Calculated properties

Ti(N(CH3)2)Cl2 adsorbed on the N/Ti-terminated TiN(100) surface / optB88-vdW//rev-vdW-DF2 (remark: the same calculation in rev-vdW-DF2 missed its lab check) / energy of formation from Ti(s), CH4(g), NH3(g), HCl(g) and H2(g): -3.87 eV
surface reaction AlH(N(CH3)3)(ads) → Al(N(CH3)3)(ads) + H(ads) on IrAl(110) with Al/Ir termination / harmonic transition-state theory on r2SCAN+rVV10//rev-vdW-DF2 (remark: the same calculation in rev-vdW-DF2 missed its lab check on barriers; a bond is so stretched that an adsorbate may be little more than its pieces) / log10(k_f/s⁻¹) at 200 °C: 12.6 / log10(k_f/s⁻¹) at 300 °C: 12.7 / log10(k_f/s⁻¹) at 400 °C: 12.8
rutile tin(IV) oxide, Ti dopant on a Sn site (Ti(Sn)), Δμ_i = 0 for all elements, relative to the elemental phases / rev-vdW-DF2 with HSE06 band edges (remark: not checked against measurements) / ΔH_f (E_F = E_VBM + E_g/2): -4.07 eV / lowest-formation-energy charge state at midgap: 0.00 e
melt-quenched amorphous InGaZnO4 (quench rate 270 K/ps), O atom (bonded to 2 Ga and 1 Zn; 3.63 Å from the defect) at interstitial H (charge -1; as a hydroxyl; nearest metals Ga at 2.2 Å, Ga at 2.3 Å, Ga at 2.6 Å, Zn at 2.7 Å and Ga at 2.8 Å) / r2SCAN meta-GGA (remark: not checked against measurements; a learned potential made the glass; metals trap two of the electrons, and in HSE06 such forms are almost never as stable as charge +1; includes a lasting rearrangement of the glass; without the cell's charged background, about 0.2 eV higher per unit of positive charge; with the core hole its sign may differ) / O 1s binding energy shift without final-state effects, relative to the O average in the defect-free film: 0.12 eV / defect-induced initial-state shift in the O 1s binding energy of the same atom: 0.36 eV
a free-standing (0001) film of 6 cation layers cut from α (corundum, R-3c) Ga2O3, indexed on a 5.0 × 5.0 × 13.4 Å cell, with 2 H2O taken up on each face per 22 Å² cell / r2SCAN on r2SCAN+rVV10 geometries (remark: not checked against measurements) / energy relative to the bulk β (C2/m) phase and free H2O at 0 K: -61.4 meV per cation / energy of the crystal that it was cut from relative to the bulk β (C2/m) phase: 28.6 meV per cation
a-SiC:H with 42 at.% H (modeled as Si40C44H60), one NO molecule, diffusion bottleneck in one simulation cell, ring of 9 Si + 9 C, center 1.74 Å from the nearest unperturbed host atom, closest contact d(O–H) = 1.89 Å / r2SCAN on r2SCAN+rVV10 geometries (remark: not checked against measurements; the glass is a bond-switching model; the search can miss sites where the gas takes an electron or reacts; for the intact gas, which may also react with the glass; the gas is partly an ion, which semilocal DFT favours; the barrier is only a lower bound for its path; a lower path may be missing) / energy barrier for permeation from the gas phase to the highest saddle point on the most favourable path through the glass: 1.54 eV / energy barrier for diffusion along the easiest path through the glass (highest point minus lowest-energy site): 1.51 eV
amorphous In-Ga-Zn oxide (In:Ga:Zn = 2:1:2), hydroxyl's H at interstitial H (charge -1; with two electrons trapped on metals) / LAK on r2SCAN geometries (remark: such values missed their lab check, which had only other elements; a learned potential made the glass; most sites may ionize in a larger cell; some sites aren't minima in HSE06; most sites include a lasting rearrangement of the glass; most sites are probably less stable than at charge +1) / mean magnitude of the ²H quadrupolar coupling constant C_Q over 16 sites: 0.228 MHz / min. absolute ²H QCC (C_Q, 16 sites): 0.156 MHz / maximum magnitude of the ²H quadrupolar coupling constant C_Q over 16 sites: 0.304 MHz / site-to-site variation in the absolute ²H quadrupole coupling constant C_Q (1σ, 16 sites): 0.051 MHz / ²H nuclear quadrupole coupling constant C_Q for H on O coordinated to 2 In and 1 Zn (mean absolute value, 3 sites): 0.222 MHz / ²H nuclear quadrupole coupling constant C_Q for H on O coordinated to 1 In and 1 Zn (mean absolute value, 3 sites): 0.234 MHz
aqueous oxidation of the Si-C bond of Si(OH)3-CH2SiH3 (a cluster model of SiC or SiCO) by H2O2 with F⁻, 3 extra explicit H2O, preassociated etchant at 1 mol/L, multistep oxidation / LC-ωPBE-D3(BJ)/SMD//B3LYP-D4 (remark: this method missed its lab check; the change with temperature is unreliable) / log10 of the reaction rate per bond in 1/s from the Eyring equation at 80 °C with the preassociated etchant complex at 1 M: -15.7
monoclinic hafnium(IV) oxide (space group P21/c, no. 14), Br dopant on an O site (Br(O)), oxygen site having 3 hafnium neighbours, mean distance 2.08 Å, excess of spin-up over spin-down worth 0 μB at charge +1 and 1 μB at charge 0 / HISS (remark: from an extrapolated curve; such values missed their lab check) / relaxation energy in charge state 0, from the equilibrium geometry of charge state +1: 0.81 eV / Huang–Rhys factor in charge state 0, starting from the geometry of charge state +1: 21
TiF on the mixed silicon/titanium-terminated Ti5Si3 (0001) surface / RPBE//rev-vdW-DF2 (remark: the same calculation in rev-vdW-DF2 missed its lab check; its magnetic state may differ from rev-vdW-DF2's) / formation energy relative to Ti(s), HF(g) and H2(g): -2.01 eV
BBB/Mo(321) / optB88-vdW//rev-vdW-DF2 (remark: the same calculation in rev-vdW-DF2 missed its lab check) / E_form using BH3 gas and H2 gas as references: -4.28 eV
iridium (space group Fm-3m, no. 225), pair of carbon interstitials, 108-site cell, pair separation 4.71 Å, no common host neighbours, 6 Ir neighbours per C / r2SCAN meta-GGA (remark: not checked against measurements; may not be converged with the k-mesh) / pair binding energy (positive when binding is favorable): -0.038 eV
lone tungsten adatom on suspended monolayer 1H-MoS2 with one Mo vacancy and its entire first S coordination shell of six atoms also vacant / RPBE on r2SCAN+rVV10 geometries (remark: not checked against measurements; the empty opening is metastable; assumes that the spin changes freely; leaving the opening costs more; a lower state that displaces an atom of the sheet isn't counted) / through-sheet diffusion barrier from the deepest site: 0.73 eV
initially clean monoclinic ZrO2(-111) with 10.5 HBr per nm² adsorbed, 1.33 nm^2 surface supercell / r2SCAN+rVV10 (remark: a rebuilt layer, which a real surface needn't reach; from a provisional projection) / mean O–Zr back-bond ICOHP on the unmodified surface (bonds that stay intact, surface O later lifted and bonded to 2 added H): -5.24 eV / bond-averaged ICOHP after modification between a lifted surface O bound to 2 added H and the Zr neighbours to which it is still back-bonded: -3.41 eV
O vacancy near the amorphous Al2O3/amorphous In3GaZn2O8 interface, a-In3GaZn2O8 side, 2.8 Å from interface 2, local coordination 1 Ga + 1 In + 1 Zn / HSE06 hybrid DFT (remark: one site in one model; one charge is only metastable; the glass itself may hold the carrier; includes a wider rearrangement of the stack; not converged with the cell's size; a lower structure may be missing; this method missed its lab check; includes rebonding) / mass-weighted structural difference between the equilibrium geometries in charge states +2 and 0: 44.2 amu^½ Å
Si2N2O on Si(001), Si dangling bond (backed by three Si, a centre of the Pb family) with added H near the interface, distance from interface 1 into the Si: 0.9 Å / HISS (remark: one site in one model; shallow levels aren't counted; a lower structure may be missing) / single stable charge state over the full range of E_F in the Si gap: 0.00 e